When the (N$_{O}$ + H$_{i}$) complex in B1 MgO (charge -1, spin 1/2, about Cs symmetry, nucleus: O with 1 H at 1.91 Å and 6 Mg at 2.02 to 2.26 Å, 1.91 Å from the atom with the most spin, mean of 2 alike) is calculated with r2SCAN on HSE06 geometries (remark: this charge is never the stable one; the sign means little, as η is near 1), the oxygen-17 quadrupole coupling constant (QCC) is 0.70 MHz.
When the (O$_{i}$ + O$_{i}$) complex in orthorhombic hafnium oxide (HfO$_2$) in Pca2$_1$ (charge +1, spin 1/2, about C1 symmetry, nucleus: O with 1 O at 1.43 Å and 3 Hf at 2.08 to 2.73 Å, part of the defect, 3.19 Å from the atom with the most spin) is calculated with r2SCAN on HSE06 geometries (remark: this charge is never the stable one; the electron may be partly the host's own), the oxygen-17 quadrupole coupling constant (QCC) is -16.9 MHz and the ∫(ρ↑ − ρ↓) dV over the atom's Voronoi cell is 0.057 electrons.
We ran r2SCAN on HSE06 geometries on the (C$_{O}$ + Si$_{Al}$) complex in α-Al$_2$O$_3$ (charge +1, spin 1, about C1 symmetry, nucleus: O with 4 Al at 1.85 to 1.99 Å, 2.66 Å from the atom with the most spin) and found that its oxygen-17 quadrupole coupling constant (QCC) is 2.07 MHz and its ∫(ρ↑ − ρ↓) dV over the atom's Voronoi cell is 0.051 electrons.
When the Mn$_{Ti}$ defect in anatase (TiO$_2$) (charge -2, spin 5/2, about D2d symmetry, nucleus: O with 2 Ti at 1.86 to 1.87 Å and 1 Mn at 2.19 Å, 2.19 Å from the atom with the most spin, mean of 2 alike) is calculated with DD-PBE0 on HSE06 geometries (remark: the sign means little, as η is near 1), the oxygen-17 quadrupole coupling constant (QCC) is 1.09 MHz.
We ran r2SCAN on HSE06 geometries on the (C$_{O}$ + C$_{O}$) complex in baddeleyite (ZrO$_2$) (charge +1, spin 1/2, on the O site with 3 Zr at a mean 2.09 Å and the O site with 3 Zr at a mean 2.09 Å, about C1 symmetry, nucleus: O with 4 Zr at 2.12 to 2.31 Å, 3.69 Å from the atom with the most spin) and found that its oxygen-17 quadrupole coupling constant (QCC) is 0.69 MHz and its ∫(ρ↑ − ρ↓) dV over the atom's Voronoi cell is 0.018 electrons.
When the (Ta$_{Hf}$ + V$_{O}$) complex in hafnium zirconium oxide (HfZrO$_4$) in Pc (polar orthorhombic phase, Hf and Zr in alternate (001) planes, charge -2, spin 1/2, on the O site with 1 Hf and 2 Zr at a mean 2.11 Å, about C1 symmetry, nucleus: O with 2 Zr at 2.03 to 2.16 Å and 1 Hf at 2.09 Å, 3.61 Å from the atom with the most spin) is calculated with HSE06 (remark: the sign means little, as η is near 1), the oxygen-17 quadrupole coupling constant (QCC) is 1.15 MHz and the η$_Q$ is 0.98.
When the (Si$_{La}$ + Sr$_{La}$) complex in hexagonal La$_2$O$_3$ in P$\bar{3}$m1 (charge +1, spin 1/2, about C1 symmetry, nucleus: O with 1 Si at 1.65 Å and 2 La at 2.62 to 2.73 Å, 2.8 Å from the atom with the most spin) is calculated with r2SCAN on HSE06 geometries (remark: a lower, rearranged state exists), the oxygen-17 quadrupole coupling constant (QCC) is -2.52 MHz and the ∫(ρ↑ − ρ↓) dV over the atom's Voronoi cell is 0.076 electrons.
We ran r2SCAN on HSE06 geometries on the (Ga$_{Sn}$ + H$_{i}$) complex in cassiterite (SnO$_2$) (charge +1, spin 1/2, about C1 symmetry, nucleus: O with 2 Sn at 2.18 Å, 1 Ga at 2.25 Å and 1 H at 2.45 Å, with the most spin) and found that its oxygen-17 quadrupole coupling constant (QCC) is -9.56 MHz and its ∫(ρ↑ − ρ↓) dV over the atom's Voronoi cell is 0.719 electrons.
We ran r2SCAN on HSE06 geometries on the (Cl$_{O}$ + Li$_{Ga}$) complex in monoclinic Ga$_2$O$_3$ (charge 0, spin 1/2, on the Ga site with 4 O at a mean 1.84 Å and the O site with 3 Ga at a mean 1.91 Å, about C1 symmetry, nucleus: O with 3 Ga at 1.86 to 2.02 Å, 2.45 Å from the atom with the most spin) and found that its oxygen-17 quadrupole coupling constant (QCC) is 2.10 MHz and its ∫(ρ↑ − ρ↓) dV over the atom's Voronoi cell is 0.192 electrons.
We ran DD-PBE0 on HSE06 geometries on the Ir$_{i}$ defect in alpha-quartz SiO$_2$ in P3$_2$21 (charge 0, spin 1/2, about C1 symmetry, nucleus: O with 2 Si at 1.63 to 2.03 Å and 1 Ir at 1.97 Å, 1.97 Å from the atom with the most spin) (remark: the sign means little, as η is near 1) and found that its oxygen-17 quadrupole coupling constant (QCC) is 5.40 MHz.
When the (Ag$_{Zn}$ + Ga$_{Zn}$) complex in wurtzite ZnO (charge +1, spin 1/2, about C1 symmetry, nucleus: O with 3 Zn at 1.93 to 1.99 Å and 1 Ag at 2.08 Å, 2.08 Å from the atom with the most spin) is calculated with r2SCAN on HSE06 geometries, the oxygen-17 quadrupole coupling constant (QCC) is -1.78 MHz and the ∫(ρ↑ − ρ↓) dV over the atom's Voronoi cell is 0.141 electrons.
When the Au$_{In}$ defect in bixbyite In$_2$O$_3$ (charge +1, spin 1/2, on the In site with 6 O at a mean 2.18 Å, about Ci symmetry, nucleus: O with 3 In at 2.13 to 2.20 Å and 1 Au at 2.27 Å, 2.27 Å from the atom with the most spin, mean of 2 alike) is calculated with r2SCAN on HSE06 geometries (remark: this charge is never the stable one), the oxygen-17 quadrupole coupling constant (QCC) is -3.19 MHz and the ∫(ρ↑ − ρ↓) dV over the atom's Voronoi cell is 0.239 electrons.
We ran r2SCAN on HSE06 geometries on the (F$_{O}$ + V$_{Ge}$) complex in α-quartz GeO$_2$ (charge 0, spin 1/2, about C1 symmetry, nucleus: O with 1 Ge at 1.77 Å, with the most spin) and found that its oxygen-17 quadrupole coupling constant (QCC) is -14.3 MHz and its ∫(ρ↑ − ρ↓) dV over the atom's Voronoi cell is 0.931 electrons.
We ran HSE06 on Ni on Hf's site in HfSiO4 in I41/amd (charge -1, spin 3/2, about Cs symmetry, nucleus: O with 1 Si at 1.63 Å, 1 Ni at 2.10 Å and 1 Hf at 2.21 Å, 2.1 Å from the atom with the most spin, mean of 2 alike) (remark: the sign means little, as η is near 1) and found that its oxygen-17 quadrupole coupling constant (QCC) is -4.16 MHz and its η$_Q$ is 0.99.
We ran r2SCAN on HSE06 geometries on the Hg$_{Ti}$ defect in tetragonal SrTiO$_3$ (charge -1, spin 1/2, about C1 symmetry, nucleus: O with 1 Ti at 1.87 Å, 1 Hg at 2.12 Å and 3 Sr at 2.54 to 3.04 Å, 2.12 Å from the atom with the most spin, mean of 2 alike) (remark: this charge is never the stable one; some of the distortion may be the host's own) and found that its oxygen-17 quadrupole coupling constant (QCC) is -5.20 MHz and its ∫(ρ↑ − ρ↓) dV over the atom's Voronoi cell is 0.139 electrons.